Simulation summary

Task: estimate the transition-state theory on optB88-vdW//r²SCAN+rVV10 result for the reaction [C7H5O2]* + Ru(tmm)(CO)3 → [C7H5O2]Ru(tmm)(CO)2* + CO (Ru(tmm)(CO)3 = tricarbonyl(trimethylenemethane)ruthenium) at a full inhibitor layer of benzoic acid (bound by PhCOOH + NH2* → C7H5O2* + NH3; 4.3 per nm²) on NH2/NH-terminated amorphous Si3N4 (4.3 NH2/nm², 4.3 NH/nm²) (10 Pa gas pressure, 1.16 nm² cell) (remark: not checked against measurements; from a constrained structure, not a true saddle; its edge-sharing tetrahedra may be unusually reactive; one patch of a glass that a learned potential made; the slab has a lower form; with estimated vibrations).
Answer: log10 of the rate constant of the reaction from the adsorbed state in s⁻¹ (250 °C) -39.5

Task: estimate the transition-state theory on rev-vdW-DF2//r²SCAN+rVV10 result for the reaction MoCl5 → MoCl4* + Cl* at a full inhibitor layer of aniline (bound by aniline → C6H6N* + ½ H2; 1.9 per nm²) on bare (0001) face of ruthenium (10 Pa gas pressure, 1.57 nm² cell) (remark: not checked against measurements; an unconfirmed saddle; its electronic state is in doubt; the inhibitors move aside, over an unknown barrier; with estimated vibrations).
Answer: log10 of the rate constant of the reaction from the adsorbed state in s⁻¹ (400 °C) 12.4